crystal & symmetry & case & theory & remark & result \\
\hline
Ag2Te2Se & C2/m & +2.4% shear strain between [100] and [010] & PBEsol & - & DOS within ~0.2 eV of E_F 0.546 states/eV per atom; ΔE vs. the undeformed cell 0.042 meV per atom; shear stress 0.034 GPa \\
Ag2ZnPt & P4mm & on the lattice of PtAuAg2 & r2SCAN & - & DOS within ~0.2 eV of E_F 0.278 states/eV per atom; average v_F 10.67 10⁵ m/s; polarization-averaged intraband plasma energy 7.345 eV; ω_p (basal plane) 7.357 eV; c-axis Drude plasma frequency 7.321 eV; direction-averaged resistivity scaling figure of merit (ρ_0λ) 10.30 10⁻¹⁶ Ω m² \\
Al2Ru3W & P4/mmm & - & r2SCAN+SOC & - & DOS within ~0.2 eV of E_F 0.491 states/eV per atom \\
cubic Laves phase Co2Zr & - & -1.6% uniaxial strain along [001] & r2SCAN & - & DOS within ~0.2 eV of E_F 1.203 states/eV per atom; polarization-averaged intraband plasma energy 3.881 eV; ω_p (basal plane) 3.889 eV; c-axis Drude plasma frequency 3.866 eV; direction-averaged resistivity scaling figure of merit (ρ_0λ) 8.438 10⁻¹⁶ Ω m²; ρ_0λ within the basal plane 8.377 10⁻¹⁶ Ω m² \\
3R-NbS2 & R3m & - & HSEsol & - & DOS within ~0.2 eV of E_F 0.735 states/eV per atom; average v_F 2.803 10⁵ m/s \\
Al2CuTi & Fm-3m & - & r2SCAN & - & DOS within ~0.2 eV of E_F 0.766 states/eV per atom; average v_F 3.052 10⁵ m/s \\
SnTi2 & I4/mmm & +3.6% shear strain between [001] and [100] & WC & - & DOS within ~0.2 eV of E_F 1.090 states/eV per atom; average v_F 1.852 10⁵ m/s \\
NiGe & P213 & - & WC & - & DOS within ~0.2 eV of E_F 0.413 states/eV per atom \\
HfZrGe2Sb2 & P4mm & - & rSCAN & - & DOS within ~0.2 eV of E_F 0.323 states/eV per atom \\
CuPdSrGe2 & I-4m2 & at 12 GPa & HSE06 & - & DOS within ~0.2 eV of E_F 0.326 states/eV per atom \\
PtMo2Nb & Ama2 & - & OFR2 & - & DOS within ~0.2 eV of E_F 1.169 states/eV per atom \\
SnGa2Ni2 & P-3m1 & -4.5% biaxial strain in the (0001) plane & r2SCAN+SOC & - & DOS within ~0.2 eV of E_F 0.272 states/eV per atom; ΔE vs. the undeformed cell 42.96 meV per atom; average of the two in-plane principal stresses (tension taken as positive) -10.15 GPa \\
ZnInY4 & P4/mmm & on the lattice of Y4AuZn & r2SCAN & - & DOS within ~0.2 eV of E_F 1.084 states/eV per atom \\
GeCu3 & P63/mmc & - & r2SCAN & - & DOS within ~0.2 eV of E_F 0.268 states/eV per atom \\
W3Nb & P4/mmm & - & SOGGA & - & DOS within ~0.2 eV of E_F 0.393 states/eV per atom; average v_F 7.871 10⁵ m/s; G_Hill 132.7 GPa; Hill-averaged Young's modulus 345.7 GPa; elastic stiffness constant C11 495.2 GPa; elastic stiffness constant C12 192.2 GPa \\
AlNi2Mg & P4/mmm & - & HISS & - & DOS within ~0.2 eV of E_F 0.330 states/eV per atom; average v_F 6.593 10⁵ m/s; G_Hill 56.46 GPa; Hill-averaged Young's modulus 147.1 GPa; elastic stiffness constant C11 177.2 GPa; elastic stiffness constant C12 95.06 GPa \\
ZnV & P21/m & on the lattice of VCu & optB88-vdW & - & DOS within ~0.2 eV of E_F 0.815 states/eV per atom \\
AuIr3 & Cmmm & - & r2SCAN+SOC & - & DOS within ~0.2 eV of E_F 1.322 states/eV per atom; average v_F 3.271 10⁵ m/s \\
BiPb2Sr & P4/mmm & +1.6% biaxial strain in the (110) plane & OFR2 & doubtful & DOS within ~0.2 eV of E_F 0.576 states/eV per atom \\
NiMoTa2 & P4/mmm & - & LDA & - & DOS within ~0.2 eV of E_F 0.930 states/eV per atom; average v_F 3.304 10⁵ m/s \\
Ga6Ca & P4/mmm & - & HSE06 & - & DOS within ~0.2 eV of E_F 0.258 states/eV per atom \\
Mo3V2Zr & Cmmm & - & vdW-DF2 & - & DOS within ~0.2 eV of E_F 0.986 states/eV per atom \\
Mo2VNb & P4/mmm & - & PBEsol & - & DOS within ~0.2 eV of E_F 0.656 states/eV per atom; average v_F 6.657 10⁵ m/s; G_Hill 81.72 GPa; Hill-averaged Young's modulus 219.8 GPa; elastic stiffness constant C11 343.6 GPa; elastic stiffness constant C12 212.3 GPa \\
L10 titanium aluminide & - & +2.4% shear strain between [001] and [110] & PBEsol & - & DOS within ~0.2 eV of E_F 0.925 states/eV per atom; average v_F 3.616 10⁵ m/s; ΔE vs. the undeformed cell 3.426 meV per atom; shear stress 2.894 GPa \\
Co2LaGeP & I4mm & - & PBEsol+SOC & - & DOS within ~0.2 eV of E_F 0.633 states/eV per atom; highest spin moment of any atom 0.685 μ_B; maximum absolute local orbital moment 0.036 μ_B \\
GaZr2Sb3 & P-4m2 & +3.6% shear strain between [100] and [001] & HISS+SOC & - & DOS within ~0.2 eV of E_F 0.294 states/eV per atom; ΔE vs. the undeformed cell 6.645 meV per atom; shear stress 2.415 GPa \\
NiCaC2 & Amm2 & - & vdW-DF-C09 & - & DOS within ~0.2 eV of E_F 0.151 states/eV per atom; average v_F 1.960 10⁵ m/s \\
TeS3 & R-3c & - & optB88-vdW & - & DOS within ~0.2 eV of E_F 0.582 states/eV per atom \\
Ga2Ti3Zr3P & P-62m & - & r2SCAN & - & DOS within ~0.2 eV of E_F 0.655 states/eV per atom \\
AlCoCaSi2 & I-4m2 & - & LDA & - & DOS within ~0.2 eV of E_F 0.543 states/eV per atom \\
TaGe & I41md & - & HSE06 & - & DOS within ~0.2 eV of E_F 0.675 states/eV per atom; average v_F 2.751 10⁵ m/s \\
W3Ti2 & R-3m & - & PBEsol & - & DOS within ~0.2 eV of E_F 1.120 states/eV per atom \\